First-principles data

indium manganese oxide InMnO3 [P63/mmc], tin incorporated on the manganese sublattice (Sn_Mn), 25% Sn substitution by PBE (remark: not the ground state) -> M_tot per cell 11.9 μB, largest atomic spin magnetic moment 3.598 μB
gallium aluminum phosphide Ga3Al4P7 [R3m], lead incorporated on the gallium sublattice (Pb_Ga) (site 3 of 3), substitution level 1/9 by HSE06 (remark: doubtful) -> M_tot per cell 1 μB
cesium aluminate (CsAlO2) [Fd-3m], zinc incorporated on the aluminum sublattice (Zn_Al), substitution level 1/8 by PBEsol+D3 (remark: doubtful: a missing or small moment may come from starting with too little spin, or none) -> M_tot per cell 0.000 μB, largest atomic spin magnetic moment 0.000 μB
potassium silver arsenide K2AgAs [Cmcm], tin incorporated on the arsenic sublattice (Sn_As), 12.5% Sn substitution by PBEsol -> M_tot per cell 1 μB, largest atomic spin magnetic moment 0.226 μB
pyrite-type magnesium ditelluride, arsenic incorporated on the tellurium sublattice (As_Te), substitution level 1/16 by r2SCAN (remark: doubtful) -> M_tot per cell 0.394 μB, largest atomic spin magnetic moment 0.080 μB
zinc cobalt sulfide ZnCo2S4 [I41/amd], lithium incorporated on the zinc sublattice (Li_Zn), substitution level 1/4 by LDA (remark: doubtful) -> M_tot per cell 0.056 μB, largest atomic spin magnetic moment 0.004 μB
PbSi4C5 [I-4], neutral C vacancy (4-fold site), 30-atom cell by LDA (remark: doubtful: the moment doesn't fit the electron count, so bands are partly filled on this k-mesh) -> M_tot per cell 1.099 μB, largest atomic spin magnetic moment 0.187 μB
indium gallium sulfide InGaS3 [R32], germanium incorporated on the gallium sublattice (Ge_Ga), 12.5% Ge substitution by PBEsol (remark: doubtful) -> M_tot per cell 0.906 μB, largest atomic spin magnetic moment 0.129 μB
scandium indium nitride Sc5InN6 [Cmmm], manganese incorporated on the scandium sublattice (Mn_Sc) (site 1 of 3), substitution level 1/10 by r2SCAN (remark: doubtful: the moment doesn't fit the electron count, so bands are partly filled on this k-mesh) -> M_tot per cell 3.853 μB, largest atomic spin magnetic moment 3.687 μB
InAl2P2As [P3m1], Cd substituting for In, 25% Cd by PBE (remark: doubtful: the moment doesn't fit the electron count, so bands are partly filled on this k-mesh) -> M_tot per cell 0.554 μB, largest atomic spin magnetic moment 0.077 μB
HfSrSb2Te2 [Pmm2], neutral hafnium interstitial (Hf_i), 24-atom supercell, -0.75% in-plane biaxial strain, (100)-oriented in the ordered crystal's frame by r2SCAN (remark: doubtful: the moment doesn't fit the electron count, so bands are partly filled on this k-mesh) -> M_tot per cell 0.815 μB, largest atomic spin magnetic moment 0.136 μB
ZnGeN2 [R3m], neutral Zn vacancy, 28-atom cell by PBE (remark: doubtful: the moment doesn't fit the electron count, so bands are partly filled on this k-mesh) -> M_tot per cell 1.633 μB, largest atomic spin magnetic moment 0.269 μB